Calculated properties

Task: estimate the r2SCAN ΔSCF on r2SCAN+rVV10 geometries result for a C atom (bonded to 2 H, C and Zn, and to Al of the surface; C-C 1.54 Å, C-Zn 2.02 Å, C-surface Al 2.31 Å) of intact adsorbed ZnEt2 on clean α-Al2O3(0001) (coverage = 0.73/nm2) (remark: not checked against measurements; at best metastable, as a reacted form is lower).
Answer: core-level C 1s binding-energy shift (relative to C bonded to 2 H, C and Zn in gaseous ZnEt2) 0.60 eV, initial-state part of the C 1s shift (relative to C bonded to 2 H, C and Zn in gaseous ZnEt2) 1.58 eV and final-state (screening) part of the C 1s shift (relative to C bonded to 2 H, C and Zn in gaseous ZnEt2) -0.98 eV

Q: What does PBEsol ΔSCF on r2SCAN+rVV10 geometries give for a C atom (bonded to H, N and 2 C; one of 2 alike) of intact adsorbed SiH3(NiPr2) on clean TiN(100) slab (coverage = 0.86/nm2) (remark: not checked against measurements; the hole is probably overscreened in this small cell)?
A: The core-level C 1s binding-energy shift (relative to C bonded to H, N and 2 C in gaseous SiH3(NiPr2), after adding the adsorbate-free surface's work function) is -1.90 eV.

Task: estimate the PBEsol ΔSCF on r2SCAN+rVV10 geometries result for a C atom (in C2H8N, which has no bond to the surface; bonded to 3 H and N; one of 2 alike) of reacted HNMe2 (turned into C2H8N (with H from the slab, with no bond to the surface)) on amorphous SiO2 with 4.1 OH per nm² (coverage 0.69 per nm²) (remark: not checked against measurements; one small patch, and a learned potential made the glass; the surface is metastable, as it has a lower form; other products may be lower).
Answer: core-level C 1s binding-energy shift (relative to C bonded to 3 H and N in gaseous HNMe2) 0.72 eV

Q: What does HSE06 ΔSCF on r2SCAN+rVV10 geometries give for a C atom (bonded to 3 H, N and Hf) of intact adsorbed Hf(NEtMe)4 on hydroxylated m-HfO2(-111) slab with 2.3 singly coordinated and 2.3 bridge-bonded OH groups per nm² of surface (coverage = 0.76/nm2) (remark: not checked against measurements)?
A: The C 1s CLS (reference: C bound to 3 H and 1 N in gas-phase TEMAHf) is -0.93 eV.

Task: estimate the HSE06 ΔSCF on r2SCAN+rVV10 geometries result for a C atom (in C2H4O; bonded to 3 H and C) of reacted MeCHO (inserted into a surface Si-Si bond) on Cl/Si(100)-(2×1) (1 ML, one Cl per dimer atom) (coverage = 0.85/nm2) (remark: not checked against measurements; other products may be lower).
Answer: core-level C 1s binding-energy shift (relative to C bonded to 3 H and C in gaseous MeCHO) -1.58 eV

Q: What does r2SCAN ΔSCF on r2SCAN+rVV10 geometries give for a C atom (bonded to O and 2 C) of intact adsorbed hexafluoroacetylacetone (enol) on (2×2)-O_hcp/Ru(0001) at θ_O = 0.25 (coverage = 0.99/nm2) (remark: not checked against measurements)?
A: The core-level C 1s binding-energy shift (relative to C bonded to O and 2 C in gaseous Hhfac, 1.31, 1.36 and 1.52 Å from its heavy neighbours, after adding the adsorbate-free surface's work function) is -3.35 eV, the initial-state part of the C 1s shift (relative to C bonded to O and 2 C in gaseous Hhfac, 1.31, 1.36 and 1.52 Å from its heavy neighbours, after adding the adsorbate-free surface's work function) is -0.30 eV and the final-state (screening) part of the C 1s shift (relative to C bonded to O and 2 C in gaseous Hhfac, 1.31, 1.36 and 1.52 Å from its heavy neighbours, after adding the adsorbate-free surface's work function) is -3.05 eV.

Task: estimate the r2SCAN ΔSCF on r2SCAN+rVV10 geometries result for a C atom (in C3H9Si; bonded to 3 H and Si; C-Si 1.91 Å) of the adsorbed product of the step SiMe3(NMe2) → SiMe3* + NMe2* on bare GaN(10-10) (coverage 1.01 per nm²) (remark: not checked against measurements; the product may have lower forms).
Answer: shift in carbon 1s binding energy from its value for C bonded to 3 H and one Si in N,N-dimethyltrimethylsilylamine vapour -0.35 eV, initial-state contribution to ΔEB(C 1s), referenced to the C site with one Si and 3 H neighbors in (CH3)3SiN(CH3)2(g) 1.29 eV and C 1s XPS shift, final-state part (ref. C bonded to 3 H and 1 Si in SiMe3(NMe2) gas) -1.64 eV

Q: What does PBEsol ΔSCF on r2SCAN+rVV10 geometries give for a C atom (in C2H6In; bonded to 3 H and In; one of 2 alike) of reacted InMe3 (split into C2H6In (on O) and CH3 (on Zn)) on hydroxylated (0001) surface of wurtzite ZnO with 5.6 bridging OH groups per nm² (coverage = 0.92/nm2) (remark: not checked against measurements; the slab has an unscreened polarization field; other products may be lower)?
A: The C 1s binding energy shift with respect to C bound to 3 H and one In in gaseous trimethylindium is -2.44 eV.

Task: estimate the RPBE ΔSCF on r2SCAN+rVV10 geometries result for a C atom (in C14H17Ru; bonded to H, 2 C and Ru, and to Ir of the surface) of the adsorbed product of the step Ru(EtCp)2 → C14H17Ru* + H* (Ru(EtCp)2 dissociates at a C-H bond of an ethyl's CH3) on pristine Ir(111) (coverage = 0.98/nm2) (remark: not checked against measurements; the product may have lower forms).
Answer: C 1s XPS chemical shift vs. C bonded to H, 2 C and Ru in the free Ru(EtCp)2 molecule (non-hydrogen neighbours at 1.43, 1.43 and 2.18 Å), after addition of the work function of the adsorbate-free surface 0.21 eV

Task: estimate the r2SCAN ΔSCF on r2SCAN+rVV10 geometries result for a C atom (in CH3Ga; bonded to 3 H and Ga) of reacted GaMe3 (split into CH3Ga (on W) and 2 × CH3 (on W)) on pristine W(110) (coverage = 0.88/nm2) (remark: not checked against measurements; other products may be lower).
Answer: work-function-corrected C 1s BE shift (adsorbate-free surface Φ added) relative to C coordinated to 3 H and one Ga in trimethylgallium (TMG) vapor -1.08 eV, initial-state part of the C 1s shift (relative to C bonded to 3 H and Ga in gaseous GaMe3, after adding the adsorbate-free surface's work function) 1.14 eV and final-state (screening) part of the C 1s shift (relative to C bonded to 3 H and Ga in gaseous GaMe3, after adding the adsorbate-free surface's work function) -2.22 eV

Q: What does r2SCAN ΔSCF on r2SCAN+rVV10 geometries give for a C atom (bonded to 2 H, C and S) of intact adsorbed EtSH on bare Ge(100), with buckled dimers (p(2×2)) (coverage 0.78 per nm²) (remark: not checked against measurements; less sure, as electrons probably drifted into a level that the hole pulls down)?
A: The core-level C 1s binding-energy shift (relative to C bonded to 2 H, C and S in gaseous EtSH) is -1.00 eV and the final-state (screening) part of the C 1s shift (relative to C bonded to 2 H, C and S in gaseous EtSH) is -2.24 eV.

Task: estimate the HSE06 ΔSCF on r2SCAN+rVV10 geometries result for a C atom (bonded to 3 H and Al; one of 3 alike) of intact adsorbed AlMe3 on β-Si3N4(0001) with 6.0 NH2 and 6.0 NH per nm² (coverage 0.67 per nm²) (remark: not checked against measurements).
Answer: C 1s binding energy shift relative to C bonded to 3 H and Al in gas-phase trimethylaluminum -2.55 eV

Task: estimate the RPBE ΔSCF on r2SCAN+rVV10 geometries result for a C atom (bonded to H, 2 C and Ru; one of 4 alike) of intact adsorbed (benzene)(1,3-cyclohexadiene)ruthenium on bare Mo(110) (coverage 0.89 per nm²) (remark: not checked against measurements; partly dissociated, with a bond stretched by over 18%).
Answer: core-level C 1s binding-energy shift (relative to C bonded to H, 2 C and Ru in gaseous Ru(C6H6)(chd), 1.43, 1.52 and 2.16 Å from its heavy neighbours, after adding the adsorbate-free surface's work function) -0.20 eV

Q: What does r2SCAN ΔSCF on r2SCAN+rVV10 geometries give for a C atom (in C5H5; bonded to H and 2 C, and to Ru of the surface; one of 5 alike) of reacted MgCp2 (split into C5H5Mg (on Al and Ru) and C5H5 (on Ru)) on bare RuAl(110) (coverage 1.00 per nm²) (remark: not checked against measurements; other products may be lower)?
A: The core-level C 1s binding-energy shift (relative to C bonded to H, 2 C and Mg in gaseous MgCp2, after adding the adsorbate-free surface's work function) is -0.89 eV, the initial-state part of the C 1s shift (relative to C bonded to H, 2 C and Mg in gaseous MgCp2, after adding the adsorbate-free surface's work function) is 1.65 eV and the final-state (screening) part of the C 1s shift (relative to C bonded to H, 2 C and Mg in gaseous MgCp2, after adding the adsorbate-free surface's work function) is -2.54 eV.

Q: What does PBEsol ΔSCF on r2SCAN+rVV10 geometries give for a C atom (in CH3AlCl; bonded to 3 H and Al) of reacted AlMe2Cl (split into CH3AlCl (on Co and Si) and CH3 (on Si)) on CoSi2(111) without adsorbates, its outer trilayer consisting of one Co plane between two Si planes (coverage = 0.91/nm2) (remark: not checked against measurements; other products may be lower)?
A: The ΔEB(C 1s) relative to C bound to 3 H and Al in gaseous Me2AlCl, after adding the work function Φ of the adsorbate-free surface is -1.31 eV.

Task: estimate the HSE06 ΔSCF result for a C atom (bonded to 3 Si at 1.78 to 1.79 Å; 0.0 Å from the defect's centre; 0.8 Å into the 4H-SiC from the interface at the C face (000-1) of 4H-SiC) at a C dangling bond (backed by three Si) (charge -1; 0.8 Å into the 4H-SiC from the interface at the C face (000-1) of 4H-SiC) in a stack of SiO2/4H-SiC stack with (0001) and (000-1) interfaces (model 3) (remark: atoms' shifts narrowly missed their lab check; one small model of the interface).
Answer: C 1s XPS chemical shift from the mean binding energy in the defect-free 4H-SiC interior -2.34 eV

Q: What does RPBE ΔSCF on r2SCAN+rVV10 geometries give for a C atom (in C2H5; bonded to 2 H and C, and to Si of the surface) of reacted ZnEt2 (split into C2H5Zn (on Ni and Si) and C2H5 (on Si)) on clean NiSi(010) surface (indexed in Pnma with b as the shortest axis) (coverage = 0.44/nm2) (remark: not checked against measurements; the thin slab distorts; the surface is metastable, as it has a lower form; other products may be lower)?
A: The core-level C 1s binding-energy shift (relative to C bonded to 2 H, C and Zn in gaseous ZnEt2, after adding the adsorbate-free surface's work function) is -1.18 eV.

Task: estimate the PBEsol ΔSCF on r2SCAN+rVV10 geometries result for a C atom (in C6H6N; bonded to N and 2 C) of the adsorbed product of the step OH* + aniline → NHPh* + H2O on (111) facet of MgO, hydroxylated to 13.1 bridging OH per nm² (coverage = 1.09/nm2) (remark: not checked against measurements; the product may have lower forms).
Answer: C 1s core-level shift (CLS) referenced to C bonded to N and 2 C atoms in gas-phase PhNH2 -2.98 eV

Q: What does r2SCAN ΔSCF on r2SCAN+rVV10 geometries give for a C atom (in C3H9Si; bonded to 3 H and Si; one of 2 alike) of reacted SiHMe3 (split into C3H9Si (on Si and Ti) and H (on Si and Ti)) on bare C54-TiSi2(001) (coverage 0.64 per nm²) (remark: not checked against measurements; the thin slab distorts; the surface is metastable, as it has a lower form; other products may be lower)?
A: The core-level C 1s binding-energy shift (relative to C bonded to 3 H and Si in gaseous SiHMe3, after adding the adsorbate-free surface's work function) is -1.70 eV, the initial-state part of the C 1s shift (relative to C bonded to 3 H and Si in gaseous SiHMe3, after adding the adsorbate-free surface's work function) is 0.46 eV and the final-state (screening) part of the C 1s shift (relative to C bonded to 3 H and Si in gaseous SiHMe3, after adding the adsorbate-free surface's work function) is -2.16 eV.

Task: estimate the r2SCAN ΔSCF on r2SCAN+rVV10 geometries result for a C atom (bonded to 3 H and C; one of 2 alike) of intact adsorbed acetone on pristine Rh(111) (coverage = 1.01/nm2) (remark: not checked against measurements).
Answer: core-level C 1s binding-energy shift (relative to C bonded to 3 H and C in gaseous acetone, after adding the adsorbate-free surface's work function) -2.08 eV, initial-state part of the C 1s shift (relative to C bonded to 3 H and C in gaseous acetone, after adding the adsorbate-free surface's work function) 0.62 eV and final-state (screening) part of the C 1s shift (relative to C bonded to 3 H and C in gaseous acetone, after adding the adsorbate-free surface's work function) -2.70 eV

Task: estimate the r2SCAN ΔSCF on r2SCAN+rVV10 geometries result for a C atom (bonded to H, N and C; one of 2 alike) of intact adsorbed pyridine on pristine Cu(111) (coverage = 1.14/nm2) (remark: not checked against measurements).
Answer: core-level C 1s binding-energy shift (relative to C bonded to H, N and C in gaseous pyridine, after adding the adsorbate-free surface's work function) -1.15 eV, initial-state part of the C 1s shift (relative to C bonded to H, N and C in gaseous pyridine, after adding the adsorbate-free surface's work function) 1.75 eV and final-state (screening) part of the C 1s shift (relative to C bonded to H, N and C in gaseous pyridine, after adding the adsorbate-free surface's work function) -2.90 eV

Q: What does RPBE ΔSCF on r2SCAN+rVV10 geometries give for a C atom (bonded to 3 H and C; 4.0 Å above the adsorbate-free surface's top heavy atom) of intact adsorbed iPrOH on clean NiAl(110) slab (coverage = 1.08/nm2) (remark: not checked against measurements; the hole is probably overscreened in this small cell; a charge-transfer final state, so the main line may lie higher)?
A: The core-level C 1s binding-energy shift (relative to C bonded to 3 H and C in gaseous iPrOH, after adding the adsorbate-free surface's work function) is 0.08 eV.